DFT-r2SCAN gives the Ru_i defect in ordered In0.25Al0.75As (space group P-43m) (an ordered alloy) a nearest-neighbour distance dNN of Ru (neighbour: Al), charge +2 of 2.57 Å, a nearest-neighbour distance dNN of Ru (neighbour: Al), charge +1 of 2.55 Å, a nearest-neighbour distance dNN of Ru (neighbour: Al), charge 0 of 2.51 Å and a nearest-neighbour distance dNN of Ru (neighbour: Al), charge -2 of 2.45 Å.